First-principles data

compound; space group; case; functional; result
IrNaF6; R-3; -1.5% strain applied along the [1-100] axis; PBEsol; frequency of the lowest Γ-point optical mode (negative values denote imaginary frequencies) 53.00 cm^-1
AlRuTaTi; Pmmm; -; PBEsol; frequency of the lowest Γ-point optical mode (negative values denote imaginary frequencies) 134.4 cm^-1
SnCu2BeSeS3; P1; pressurized to 20 GPa; PBEsol; frequency of the lowest Γ-point optical mode (negative values denote imaginary frequencies) 61.47 cm^-1
MgGeN2; R-3m; -; PET-OMAD-S (machine-learned potential); "frequency of the lowest Γ-point optical mode (negative values denote imaginary frequencies) 213.1 cm^-1; average lattice thermal conductivity at 300 K 19.63 W/(m·K); κ_L (⊥ c, 300 K) 21.81 W/(m·K); κ_L along the c axis at 300 K 15.27 W/(m·K); κ_l,avg (300 K, no isotope scattering) 20.81 W/(m·K)"
SnIn2CaO6; R3; (10-10) biaxial strain, ε = +0.75%; r2SCAN; "frequency of the lowest Γ-point optical mode (negative values denote imaginary frequencies) 133.8 cm^-1; direction-averaged optical dielectric constant 4.072; zero-frequency electronic refractive index (directional average) 2.018"
Zn3CaBa2O3S3; R3; (0001) biaxial strain, ε = -4.5%; PBEsol; "frequency of the lowest Γ-point optical mode (negative values denote imaginary frequencies) 58.34 cm^-1; direction-averaged optical dielectric constant 5.178; zero-frequency electronic refractive index (directional average) 2.276; double refraction (n_e − n_o) -0.182"
CoFeWSi; F-43m; in the unit cell of NbFeCoSi; PBEsol; frequency of the lowest Γ-point optical mode (negative values denote imaginary frequencies) 180.7 cm^-1
Li2AgBiS4; I-42m; -; PBEsol; frequency of the lowest Γ-point optical mode (negative values denote imaginary frequencies) 48.86 cm^-1
Ta2HfN; P4/nmm; -; r2SCAN; frequency of the lowest Γ-point optical mode (negative values denote imaginary frequencies) 73.81 cm^-1
SnHfS3Se; Pm; in the unit cell of TiSnS3Se; rVV10; frequency of the lowest Γ-point optical mode (negative values denote imaginary frequencies) 39.43 cm^-1
half-Heusler SnPtMg; -; -; PET-OMAD-S (machine-learned potential); frequency of the lowest Γ-point optical mode (negative values denote imaginary frequencies) 142.2 cm^-1
Au3Pt; P4/mmm; -; EAM (force field); frequency of the lowest Γ-point optical mode (negative values denote imaginary frequencies) 52.69 cm^-1
ZnGa2SnN4; I-4; -; r2SCAN; "frequency of the lowest Γ-point optical mode (negative values denote imaginary frequencies) 161.0 cm^-1; average lattice thermal conductivity at 300 K 61.48 W/(m·K); κ_L (⊥ c, 300 K) 61.12 W/(m·K); κ_L along the c axis at 300 K 62.20 W/(m·K); κ_l,avg (300 K, no isotope scattering) 69.04 W/(m·K)"
Zn4CdS2Te3; R3m; ε_biax = +1.6% in the (10-10) plane, all other strains zero; MACE-MPA-0+D3(BJ) (machine-learned potential); frequency of the lowest Γ-point optical mode (negative values denote imaginary frequencies) 27.51 cm^-1
In2Al2PAsSb2; Cm; -; BEEF-vdW; frequency of the lowest Γ-point optical mode (negative values denote imaginary frequencies) 36.74 cm^-1
B4P2BiSb; P-4m2; -; PBEsol; frequency of the lowest Γ-point optical mode (negative values denote imaginary frequencies) 87.09 cm^-1